## sodium lanthanum titanate (R3, #146)
r2SCAN results
ε<sub>elec</sub> from r2SCAN: 5.68

## AlHf<sub>6</sub>TiN<sub>10</sub> (Cm, #8)
r2SCAN results
calculated band-gap energy: 0.00 eV

## Ba<sub>16</sub>TiOsW<sub>6</sub>O<sub>40</sub> (P1, #1)
HSE06 results
formation energy: -2.64 eV atom⁻¹

## LiMg<sub>2</sub>Al<sub>2</sub>PTe<sub>4</sub> (P2<sub>1</sub>/c, #14)
r2SCAN results
cell volume per atom: 29.5 Å^3/atom

## Ir10Au22Be15 (I4/mmm)
r2SCAN results
calculated band-gap energy: 0.00 eV

## La<sub>2</sub>Sb (I4/mmm, #139)
r²SCAN+rVV10 results
formation energy: -0.94 eV atom⁻¹

## Ho<sub>2</sub>V<sub>2</sub>O<sub>7</sub> pyrochlore(331)
r2SCAN results
specific surface energy: 1.09 J/m2

## Ti2W2AlC3 (P63/mmc)
r2SCAN results
cell volume per atom: 11.8 Å^3/atom

## hafnium (P-62m, #189)
r2SCAN results
remark: the magnetic order is undecided
magnetization M: 0.03 Bohr magnetons per atom

## ThH2S(021) surface (Pmmn, no. 59)
r2SCAN results
specific surface energy: 0.89 J/m2

## AgCuZnSiS<sub>4</sub> (I-4, #82)
HSE06 results
calculated band-gap energy: 2.80 eV

## BaAgZnAlTe<sub>4</sub> (I-4, #82)
HSE06 results
calculated minimum direct energy gap: 1.58 eV